First-principles data

## Ba2MgSbO6 (space group Fm-3m), As substituting for Sb, 1 in 4
HSE06 results
density of states N(E) averaged over approximately E_F ± 0.4 eV: 0.521 states/eV per atom

## Mo4Ni3 (space group P6/mmm)
rev-vdW-DF2 results
density of states N(E) averaged over approximately E_F ± 0.4 eV: 1.156 states/eV per atom

## Mg2CeSi2 (space group P4/mmm)
HSE06 results
density of states N(E) averaged over approximately E_F ± 0.4 eV: 0.274 states/eV per atom
spin polarization ratio near the Fermi energy: 0.96 %
maximum spin magnetic moment on a single atom: 0.975 μB

## MnFe6Ge (space group P-6m2), Zn replacing Fe (ZnFe) (site 2 of 2), on 1 of 18 sublattice sites
MS-B86bl results
density of states N(E) averaged over approximately E_F ± 0.4 eV: 1.129 states/eV per atom
spin polarization ratio near the Fermi energy: -5.29 %
total spin moment m_s of the cell: 42.33 μB
maximum spin magnetic moment on a single atom: 2.341 μB

## Nb2FeB2 (space group P4/mbm), Ru replacing Fe (RuFe), on 1 of 6 sublattice sites
PBEsol results
density of states N(E) averaged over approximately E_F ± 0.4 eV: 0.506 states/eV per atom
spin polarization ratio near the Fermi energy: 26.12 %
total spin moment m_s of the cell: 9.043 μB
maximum spin magnetic moment on a single atom: 1.751 μB

## VNi2Ga (space group Fm-3m)
BEEF-vdW results
density of states N(E) averaged over approximately E_F ± 0.4 eV: 1.028 states/eV per atom

## Fe4CoPdNi2 (space group Pm), neutral Ni vacancy (site 4 of 4), 48-atom cell
r2SCAN results
density of states N(E) averaged over approximately E_F ± 0.4 eV: 0.591 states/eV per atom
spin polarization ratio near the Fermi energy: -55.58 %
total spin moment m_s of the cell: 92.9 μB
maximum spin magnetic moment on a single atom: 3.183 μB

## Sr3Si5 (space group P31m)
HSE06 results
density of states N(E) averaged over approximately E_F ± 0.4 eV: 0.235 states/eV per atom